* AuSn4P2 [C2/m]: hybrid DFT (HSE06) mean atomic volume 25 Å³/atom
* intermetallic Re3FePdNi3 [P4mm], keeping the Co3FePdNi3 lattice: hybrid DFT (HSE06) calculated bandgap 0.0 eV
* magnesium boride MgB4 [Pnma], +2.4% (100) biaxial strain, out-of-plane dimension fixed: hybrid DFT (HSE06) average distance from each atom to its closest neighbor 1.868 Å, shortest B–X distance (X in the first shell) 1.720 Å, longest B–X distance (X = first-shell neighbor) 1.845 Å
* MoZrSi2C4 [P3m1]: DFT (r2SCAN) ρ_calc 4.848 g/cm3, average distance from each atom to its closest neighbor 1.949 Å, a-axis lattice constant 3.227 Å, lattice constant c 11.07 Å, mean bond length between the Zr site and its 4 nearest neighbours 2.142 Å
* Ni3Ge [Fm-3m]: DFT (r2SCAN) electronic DOS in a window of about ±0.2 eV centered on the Fermi energy 0.672 states/eV per atom, avg. Fermi velocity vF 4.629 10⁵ m/s
* A15 SnTa3, uniaxial strain ε = +3% along [111]: LAK electronic DOS in a window of about ±0.2 eV centered on the Fermi energy 0.929 states/eV per atom
* F [I4/m], P = 8 GPa: revTPSS calculated lowest direct band-gap energy E_dir 3.102 eV
* cadmium nitride CdN3 [P2_1/c], P = 8 GPa: HSE06+D3 a-axis lattice constant 3.180 Å, b-axis lattice constant 11.57 Å, lattice constant c 5.983 Å, ρ_calc 4.949 g/cm3, average distance from each atom to its closest neighbor 1.439 Å, shortest Cd–X distance (X in the first shell) 2.278 Å
* Ag4Au5Mn [P2/m]: DFT-PBEsol (remark: not the ground state) mean atomic volume 17 Å³/atom
* intermetallic Nb3Al2Mo4 [P-3m1]: DFT-PBEsol electronic DOS in a window of about ±0.2 eV centered on the Fermi energy 0.657 states/eV per atom
* In2MgSe2Te2 [C2], (001) biaxial strain, ε = -1.2%: hybrid DFT (HSE06) calculated bandgap 1.9 eV
* barium zirconium lead oxide Ba2ZrPbO6 [P4/mmm]: SCAN enthalpy of formation -2.8 eV/atom
* D019 Co3W, (0001) biaxial strain, ε = -2.4%: DFT-PBEsol (remark: doubtful) E_strain 28.23 meV/atom
* SnGe2SSe5 [Cm], (001) biaxial strain, ε = +2.4%: PBEsol+D3(BJ) calculated lowest direct band-gap energy E_dir 0.494 eV
* intermetallic Mg3Y4Sn [R-3m], uniaxial strain ε = -1.6% along [11-20]: DFT (r2SCAN) mean atomic volume 27 Å³/atom
* platinum fluoride PtF4 [I4_1md], uniaxial strain ε = -0.75% along [110]: hybrid DFT (HSE06) calculated bandgap 3.4 eV
* calcium tin selenide CaSn2Se3 [Immm]: SCAN hole effective mass mh* harmonically averaged over directions 0.134 m0
* intermetallic NbCu2Co [P4/mmm]: DFT-PBEsol electronic DOS in a window of about ±0.2 eV centered on the Fermi energy 1.107 states/eV per atom, avg. Fermi velocity vF 2.997 10⁵ m/s
* ordered AlTe0.5Se0.5 [P3m1]: SevenNet-0+D3(BJ) (machine-learned potential) enthalpy of formation -0.5 eV/atom
* Ni3Co3Ge2Si4 [Pm], strained +3.38% in shear between [100] and [010]: BEEF-vdW electronic DOS in a window of about ±0.4 eV centered on the Fermi energy 0.524 states/eV per atom
* MgSn5O6 [P4mm]: rev-vdW-DF2 a-axis lattice constant 3.865 Å, lattice constant c 14.40 Å, ρ_calc 5.511 g/cm3, average distance from each atom to its closest neighbor 2.178 Å, shortest Sn–X distance (X in the first shell) 2.228 Å, longest Sn–X distance (X = first-shell neighbor) 2.267 Å
* zirconium nitride Zr2N [I4_1/amd]: hybrid DFT (HSE06) (remark: doubtful: it includes the strain energy of another functional's geometry) enthalpy of formation -1.3 eV/atom
* C10H4Bi2S2 [P2_1/c], (001) biaxial strain, ε = +2%: r2SCAN+D3(BJ) a-axis lattice constant 3.600 Å, b-axis lattice constant 9.145 Å, lattice constant c 16.17 Å, ρ_calc 3.834 g/cm3, average distance from each atom to its closest neighbor 1.384 Å, shortest S–X distance (X in the first shell) 1.708 Å
* In3Al3P2N3Sb [Pmm2], (100) biaxial strain, ε = -0.5%: DFT (r2SCAN) mean atomic volume 18 Å³/atom